Simulation summary

Task: estimate the r²SCAN+D4 result for AlAsO₃ (space group R3̄).
Answer: rigidity modulus 37 GPa and Young's modulus E 90 GPa

Task: estimate the HSE result for TaVO₄ (space group I4₁md).
Answer: largest atom-resolved magnetic moment 1.54 Bohr magnetons, saturation magnetization 0.35 T and energy of the lowest non-ferromagnetic order relative to the ferromagnetic state 3 meV per magnetic atom

Q: What does r²SCAN give for Ba4Zr3TiO12 (space group I4mm)?
A: The surface V_O formation energy is 5.62 eV.

Task: estimate the r²SCAN result for the (131) face of V₅B₆ (space group Cmmm).
Answer: work function φ 4.67 eV

Q: What does r²SCAN give for Cu₇Au (space group Fm3̄m)?
A: The rigidity modulus is 54 GPa and the Young's modulus E is 146 GPa.

Task: estimate the HSE result for K₂TeO₃ (space group P3̄).
Answer: theoretical band gap 4.84 eV

Task: estimate the r²SCAN result for Hf₂Ta₂Al₃ (space group P6/mmm).
Answer: surface energy γ of the lowest-energy face in its most stable termination 1.81 J m⁻² and Φ (lowest-energy face, lowest-energy termination) 4.55 eV

Q: What does GGA-PBEsol give for Zr₅Ge₃ (space group P6₃/mcm)?
A: The rigidity modulus is 81 GPa and the Young's modulus E is 202 GPa.

Task: estimate the r²SCAN result for the (100) face of tetragonal perovskite BaTiO₃ (on: anion).
Answer: H adsorption energy at an anion site 0.59 eV

Q: What does r²SCAN+rVV10 give for 1T-NbTe₂?
A: The energy of exfoliation is 24.3 meV/Å² and the non-dispersion part of the exfoliation energy is 5.93 meV/Å².

Task: estimate the r²SCAN+rVV10 result for CaMgSb (space group P4/nmm).
Answer: compression modulus 45 GPa

Q: What does r²SCAN+rVV10 give for the (001) face of SrBe₂As₂ (space group I4/mmm)?
A: The surface energy is 0.79 J m⁻².